First-principles data

1. hydroxylated (101) face of α-cristobalite SiO₂ with 4.9 OH nm⁻² present as single silanols, band of the Si-O stretch of OH bonded to Si (mixed with the bend of OH bonded to Si; the lower in wavenumber of 2 such; one mode per cell) at the reacting site after the step O-HfCl3* + H2O → O-HfCl2(OH)* + HCl (earlier: HfCl4 binds at O-H and loses Cl as HCl), 1.6 nm² cell: PBEsol (remark: the product may have lower forms) mean length of the stretching bonds 1.620 Å